Computed values

methylated amorphous SiO2 as a model for SiOCH, with 2.8 Si–CH3 nm⁻² and 1.4 OH nm⁻², iodoethane adsorbed, in-plane cell area 1.45 nm² by transition-state theory on r2SCAN+rVV10 (remark: not checked against measurements; one patch of a glass that a learned potential made; the slab may have a lower form) => Arrhenius activation energy for molecular desorption (250 °C) 0.43 eV, log10 of the prefactor of molecular desorption in s⁻¹ at 250 °C 16.5, common logarithm of k_des in s⁻¹ for the molecularly adsorbed species leaving intact at 150 °C 11.4, common logarithm of k_des in s⁻¹ for the molecularly adsorbed species leaving intact at 250 °C 12.4, common logarithm of k_des in s⁻¹ for the molecularly adsorbed species leaving intact at 350 °C 13.1